First-principles data

[LAK ΔSCF on r2SCAN geometries] amorphous Ga-Zn oxide (Ga:Zn = 1:5), defect-free, quenched sample 3 (remark: such values missed their lab check; a learned potential made the glass): offset of the mean oxygen 1s minus gallium 2p binding-energy difference from the crystalline beta-Ga2O3 value = -0.19 eV, change in the average core-level separation Eb(O 1s) − Eb(Zn 2p) compared with the ZnO crystal = -0.25 eV